Simulation summary

DFT (PBE) run on Er₂CuGa₆ (space group Fm-3m, cubic) (remark: 4f levels left out) finished: theoretical bandgap energy = 0.00 eV
r2SCAN meta-GGA run on CeGdAu (space group Pnma, orthorhombic) finished: formation enthalpy = -0.55 eV per atom
DFT (PBE) run on MgBe₄CN₂ (space group R-3m, rhombohedral) finished: compression modulus = 188 GPa
r²SCAN linear response, mean field run on KNiCoF₆ (space group P2/m, monoclinic) finished: molecular-field Néel point from a linear-response calculation = 487 K